Calculated properties

tetragonal Cd4ZnSe5 [I-4, tetragonal] by r2SCAN -> volume 27.5 Å³ per atom
rhombohedral In2Ti5N3 [R-3m, rhombohedral] by r2SCAN -> volume 13.3 Å³ per atom
Ca2Bi2O5 [P-1] by r2SCAN+rVV10 -> volume 16.2 Å³ per atom
LaP7 [P21/c] by HSE06 -> volume 20.3 Å³ per atom
cubic Sc3ZrN3 [I-43m, cubic] by r2SCAN -> volume 13.3 Å³ per atom
orthorhombic Sr4Cu2O7 [Cmmm, orthorhombic] by r2SCAN+rVV10 -> volume 16.2 Å³ per atom
cubic SrPd6P2 [Pa-3, cubic] by r2SCAN -> volume 17.1 Å³ per atom
tetragonal Zn5Se4S [I-4, tetragonal] by r2SCAN+rVV10 -> volume 21.8 Å³ per atom
tetragonal MnGaAl2 [P4_2/mnm, tetragonal] by r2SCAN -> volume 16.3 Å³ per atom
tetragonal MgSb2 [I4_122, tetragonal] by r2SCAN -> volume 31.3 Å³ per atom
monoclinic Bi4Al7CrO18 [P2, monoclinic] by r2SCAN -> volume 12.1 Å³ per atom
tetragonal Ho2ZnSb4 [P-4m2, tetragonal] by r2SCAN+rVV10 -> volume 25.6 Å³ per atom